Bi4Se5S in Pm, monoclinic by PBE+D3(BJ) -> alloy formation enthalpy from the R-3m parent compounds Bi2S3 and Bi2Se3 5.541 meV/atom